Electrons in Bi12SiO20 (space group I23) was studied in r2SCAN + spin-orbit coupling, where its thermopower at 900 K for a doping level of 1e+18 cm⁻³ equals -681 uV/K, its thermopower at 900 K for a doping level of 1e+19 cm⁻³ equals -482 uV/K, its thermopower at 900 K for a doping level of 1e+20 cm⁻³ equals -286 uV/K and its thermopower at 900 K for a doping level of 1e+21 cm⁻³ equals -105 uV/K. Within r2SCAN+U + spin-orbit coupling, n-type conduction in monoclinic YCo3O6 (space group C2/m, #12) is found to have a thermopower at 900 K for a doping level of 1e+18 cm⁻³ of -842 uV/K, a thermopower at 900 K for a doping level of 1e+19 cm⁻³ of -643 uV/K, a thermopower at 900 K for a doping level of 1e+20 cm⁻³ of -445 uV/K and a thermopower at 900 K for a doping level of 1e+21 cm⁻³ of -251 uV/K. Holes in rhombohedral BaBiO3 (space group R-3) was studied in r2SCAN + spin-orbit coupling (remark: The undoped crystal's own electrons and holes change the coefficient by 10 μV/K or more up to 10¹⁸ per cm³ at 300 K, up to 10²⁰ at 600 K and up to 10²⁰ at 900 K, and the second set's often at heavier doping and lower temperature too. Those values, of which some even have their sign reversed, hang on the gap, and on giving electrons and holes the same relaxation time. r2SCAN usually makes a gap too narrow. HSE06 gives these bands a gap of 0.67 eV), where its thermopower at 900 K for a doping level of 1e+18 cm⁻³ equals -61 uV/K, its thermopower at 900 K for a doping level of 1e+19 cm⁻³ equals -27 uV/K, its thermopower at 900 K for a doping level of 1e+20 cm⁻³ equals 212 uV/K and its thermopower at 900 K for a doping level of 1e+21 cm⁻³ equals 137 uV/K. N-type conduction in 6H-perovskite Ba3MgSb2O9 was studied in HSE06 + spin-orbit coupling, where its thermopower at 900 K for a doping level of 1e+18 cm⁻³ equals -518 uV/K, its thermopower at 900 K for a doping level of 1e+19 cm⁻³ equals -322 uV/K and its thermopower at 900 K for a doping level of 1e+20 cm⁻³ equals -141 uV/K. Within HSE06 + spin-orbit coupling, positive charge carriers (holes) in monoclinic Pt2GeO6 (space group C2/m, #12) is found to have a thermopower at 900 K for a doping level of 1e+18 cm⁻³ of 817 uV/K, a thermopower at 900 K for a doping level of 1e+19 cm⁻³ of 618 uV/K, a thermopower at 900 K for a doping level of 1e+20 cm⁻³ of 420 uV/K and a thermopower at 900 K for a doping level of 1e+21 cm⁻³ of 223 uV/K. Electrons in AgInTe2 (space group Pna21) was studied in r2SCAN + spin-orbit coupling (remark: The undoped crystal's own electrons and holes change the coefficient by 10 μV/K or more up to 10¹⁸ per cm³ at 900 K, and the second set's often at heavier doping and lower temperature too. Those values hang on the gap, and on giving electrons and holes the same relaxation time. r2SCAN usually makes a gap too narrow. HSE06 gives these bands a gap of 0.85 eV), where its thermopower at 900 K for a doping level of 1e+18 cm⁻³ equals -257 uV/K, its thermopower at 900 K for a doping level of 1e+19 cm⁻³ equals -154 uV/K and its thermopower at 900 K for a doping level of 1e+20 cm⁻³ equals -78 uV/K. Within r2SCAN + spin-orbit coupling, positive charge carriers (holes) in triclinic Ba2As6O11 (space group P1, #1) (remark: The holes are so heavy that they may hop rather than move in bands, which the calculation assumes) is found to have a thermopower at 900 K for a doping level of 1e+18 cm⁻³ of 762 uV/K, a thermopower at 900 K for a doping level of 1e+19 cm⁻³ of 564 uV/K, a thermopower at 900 K for a doping level of 1e+20 cm⁻³ of 365 uV/K and a thermopower at 900 K for a doping level of 1e+21 cm⁻³ of 166 uV/K. Within HSE06 + spin-orbit coupling, n-type conduction in orthorhombic InGaS3 (space group Cmc21, #36) is found to have a thermopower at 900 K for a doping level of 1e+18 cm⁻³ of -482 uV/K, a thermopower at 900 K for a doping level of 1e+19 cm⁻³ of -290 uV/K, a thermopower at 900 K for a doping level of 1e+20 cm⁻³ of -147 uV/K and a thermopower at 900 K for a doping level of 1e+21 cm⁻³ of -109 uV/K. Within HSE06 + spin-orbit coupling, positive charge carriers (holes) in triclinic Hf3TiO8 (space group P-1, #2) is found to have a thermopower at 900 K for a doping level of 1e+18 cm⁻³ of 790 uV/K, a thermopower at 900 K for a doping level of 1e+19 cm⁻³ of 591 uV/K, a thermopower at 900 K for a doping level of 1e+20 cm⁻³ of 393 uV/K and a thermopower at 900 K for a doping level of 1e+21 cm⁻³ of 196 uV/K. Within HSE06, positive charge carriers (holes) in rhombohedral RbHoS2 (space group R-3m, #166) is found to have a thermopower at 900 K for a doping level of 1e+18 cm⁻³ of 713 uV/K, a thermopower at 900 K for a doping level of 1e+19 cm⁻³ of 515 uV/K, a thermopower at 900 K for a doping level of 1e+20 cm⁻³ of 319 uV/K and a thermopower at 900 K for a doping level of 1e+21 cm⁻³ of 148 uV/K. Electrons in cotunnite-type PbBr2 (space group Pnma) was studied in r2SCAN + spin-orbit coupling, where its thermopower at 900 K for a doping level of 1e+18 cm⁻³ equals -790 uV/K, its thermopower at 900 K for a doping level of 1e+19 cm⁻³ equals -591 uV/K, its thermopower at 900 K for a doping level of 1e+20 cm⁻³ equals -393 uV/K and its thermopower at 900 K for a doping level of 1e+21 cm⁻³ equals -194 uV/K. Within HSE06 + spin-orbit coupling, positive charge carriers (holes) in monazite-type LaAsO4 is found to have a thermopower at 900 K for a doping level of 1e+18 cm⁻³ of 836 uV/K, a thermopower at 900 K for a doping level of 1e+19 cm⁻³ of 638 uV/K, a thermopower at 900 K for a doping level of 1e+20 cm⁻³ of 440 uV/K and a thermopower at 900 K for a doping level of 1e+21 cm⁻³ of 248 uV/K. N-type conduction in orthorhombic GaAl4P5 (space group Imm2, #44) was studied in HSE06 + spin-orbit coupling, where its thermopower at 900 K for a doping level of 1e+18 cm⁻³ equals -610 uV/K, its thermopower at 900 K for a doping level of 1e+19 cm⁻³ equals -413 uV/K, its thermopower at 900 K for a doping level of 1e+20 cm⁻³ equals -224 uV/K and its thermopower at 900 K for a doping level of 1e+21 cm⁻³ equals -85 uV/K. Within HSE06 + spin-orbit coupling, n-type conduction in monoclinic Bi3ScSe6 (space group P21/m, #11) is found to have a thermopower at 900 K for a doping level of 1e+18 cm⁻³ of -184 uV/K, a thermopower at 900 K for a doping level of 1e+19 cm⁻³ of -334 uV/K, a thermopower at 900 K for a doping level of 1e+20 cm⁻³ of -199 uV/K and a thermopower at 900 K for a doping level of 1e+21 cm⁻³ of -24 uV/K. Within HSE06 + spin-orbit coupling, n-type conduction in monoclinic In2S5 (space group Cc, #9) is found to have a thermopower at 900 K for a doping level of 1e+18 cm⁻³ of -502 uV/K, a thermopower at 900 K for a doping level of 1e+19 cm⁻³ of -306 uV/K and a thermopower at 900 K for a doping level of 1e+20 cm⁻³ of -135 uV/K. Within HSE06 + spin-orbit coupling, positive charge carriers (holes) in triclinic Zn(AsF6)2 (space group P-1, #2) (remark: The holes are so heavy that they may hop rather than move in bands, which the calculation assumes) is found to have a thermopower at 900 K for a doping level of 1e+18 cm⁻³ of 910 uV/K, a thermopower at 900 K for a doping level of 1e+19 cm⁻³ of 712 uV/K, a thermopower at 900 K for a doping level of 1e+20 cm⁻³ of 513 uV/K and a thermopower at 900 K for a doping level of 1e+21 cm⁻³ of 315 uV/K. N-type conduction in monoclinic Na2Sn(C2O4)2 (space group C2/c, #15) was studied in r2SCAN + spin-orbit coupling, where its thermopower at 900 K for a doping level of 1e+18 cm⁻³ equals -796 uV/K, its thermopower at 900 K for a doping level of 1e+19 cm⁻³ equals -597 uV/K, its thermopower at 900 K for a doping level of 1e+20 cm⁻³ equals -399 uV/K and its thermopower at 900 K for a doping level of 1e+21 cm⁻³ equals -200 uV/K. Positive charge carriers (holes) in tetragonal CuHg2BSe4 (space group I-4, #82) was studied in r2SCAN + spin-orbit coupling (remark: The undoped crystal's own electrons and holes change the coefficient by 10 μV/K or more up to 10¹⁹ per cm³ at 300 K, up to 10²⁰ at 600 K and up to 10²⁰ at 900 K, and the second set's often at heavier doping and lower temperature too. Those values, of which some even have their sign reversed, hang on the gap, and on giving electrons and holes the same relaxation time. r2SCAN usually makes a gap too narrow), where its thermopower at 900 K for a doping level of 1e+18 cm⁻³ equals -87 uV/K, its thermopower at 900 K for a doping level of 1e+19 cm⁻³ equals -49 uV/K, its thermopower at 900 K for a doping level of 1e+20 cm⁻³ equals 219 uV/K and its thermopower at 900 K for a doping level of 1e+21 cm⁻³ equals 170 uV/K. Within HSE06 + spin-orbit coupling, positive charge carriers (holes) in tetragonal Al2GeSe (space group I-42d, #122) is found to have a thermopower at 900 K for a doping level of 1e+18 cm⁻³ of 758 uV/K, a thermopower at 900 K for a doping level of 1e+19 cm⁻³ of 560 uV/K, a thermopower at 900 K for a doping level of 1e+20 cm⁻³ of 362 uV/K and a thermopower at 900 K for a doping level of 1e+21 cm⁻³ of 172 uV/K. Within r2SCAN + spin-orbit coupling, n-type conduction in monoclinic Cs2UO2Br4 (space group P21/c, #14) (remark: The undoped crystal's own electrons and holes change the coefficient by 10 μV/K or more up to 10¹⁸ per cm³ at 900 K, and the second set's often at heavier doping and lower temperature too. Those values hang on the gap, and on giving electrons and holes the same relaxation time. r2SCAN usually makes a gap too narrow. HSE06 gives these bands a gap of 3.11 eV; The electrons are so heavy that they may hop rather than move in bands, which the calculation assumes) is found to have a thermopower at 900 K for a doping level of 1e+18 cm⁻³ of -793 uV/K, a thermopower at 900 K for a doping level of 1e+19 cm⁻³ of -605 uV/K, a thermopower at 900 K for a doping level of 1e+20 cm⁻³ of -406 uV/K and a thermopower at 900 K for a doping level of 1e+21 cm⁻³ of -204 uV/K. N-type conduction in krieselite (Al2GeO4F2) was studied in HSE06 + spin-orbit coupling, where its thermopower at 900 K for a doping level of 1e+18 cm⁻³ equals -533 uV/K, its thermopower at 900 K for a doping level of 1e+19 cm⁻³ equals -336 uV/K and its thermopower at 900 K for a doping level of 1e+20 cm⁻³ equals -155 uV/K. N-type conduction in trigonal Cs2HfF6 (space group P-3m1, #164) was studied in HSE06 + spin-orbit coupling, where its thermopower at 900 K for a doping level of 1e+18 cm⁻³ equals -586 uV/K, its thermopower at 900 K for a doping level of 1e+19 cm⁻³ equals -389 uV/K, its thermopower at 900 K for a doping level of 1e+20 cm⁻³ equals -206 uV/K and its thermopower at 900 K for a doping level of 1e+21 cm⁻³ equals -91 uV/K. Positive charge carriers (holes) in orthorhombic CuMgVO4 (space group Cmcm, #63) was studied in r2SCAN + spin-orbit coupling (remark: The undoped crystal's own electrons and holes change the coefficient by 10 μV/K or more up to 10¹⁸ per cm³ at 900 K, and the second set's often at heavier doping and lower temperature too. Those values hang on the gap, and on giving electrons and holes the same relaxation time. r2SCAN usually makes a gap too narrow. HSE06 gives these bands a gap of 2.62 eV), where its thermopower at 900 K for a doping level of 1e+18 cm⁻³ equals 669 uV/K, its thermopower at 900 K for a doping level of 1e+19 cm⁻³ equals 660 uV/K, its thermopower at 900 K for a doping level of 1e+20 cm⁻³ equals 465 uV/K and its thermopower at 900 K for a doping level of 1e+21 cm⁻³ equals 266 uV/K. N-type conduction in orthorhombic Sr(OH)2 (space group Pnma, #62) was studied in r2SCAN + spin-orbit coupling, where its thermopower at 900 K for a doping level of 1e+18 cm⁻³ equals -540 uV/K, its thermopower at 900 K for a doping level of 1e+19 cm⁻³ equals -344 uV/K and its thermopower at 900 K for a doping level of 1e+20 cm⁻³ equals -161 uV/K.